Relaxed structures from a DFT study of these cases:
- the reaction Cd* + 2 F* → Cd vacancy + CdF2(g) at a top Cd atom (originally bonded to 7 F) on CdF2(111)
- the reaction Cd* + 2 F* + 2 pyridine(g) → Cd vacancy + CdF2(py)2(g) (py = pyridine) at a top Cd atom (originally bonded to 7 F) on CdF2(111)
- the etch reaction CdF2(s) + 2 pyridine(g) → CdF2(py)2(g) (py = pyridine) of bulk CdF2 (Fm-3m)
- a top Cd atom (originally bonded to 7 F) carrying 1 py (py = pyridine) on CdF2(111)

They can include metastable forms and reference structures, such as a clean host or a free molecule. Learned potentials proposed many of the starting structures, and made any amorphous part.

A molecule (C10CdF2H10N2), relaxed in r2SCAN+rVV10:
25
C10CdF2H10N2
Cd -0.977 1.121 0.532
F -1.546 0.267 2.285
F -0.731 2.369 -1.056
N -1.832 -0.591 -0.788
C -1.87 -0.444 -2.116
C -2.432 -1.404 -2.944
C -2.974 -2.545 -2.368
C -2.94 -2.689 -0.987
C -2.359 -1.685 -0.228
H -1.44 0.479 -2.491
H -2.446 -1.254 -4.015
H -3.422 -3.313 -2.988
H -3.358 -3.561 -0.502
H -2.307 -1.722 0.855
N 1.274 1.221 1.111
C 1.708 0.683 2.255
C 3.032 0.778 2.654
C 3.926 1.457 1.837
C 3.469 2.021 0.654
C 2.129 1.883 0.325
H 0.95 0.178 2.846
H 3.35 0.331 3.586
H 4.968 1.549 2.121
H 4.134 2.564 -0.004
H 1.695 2.307 -0.575
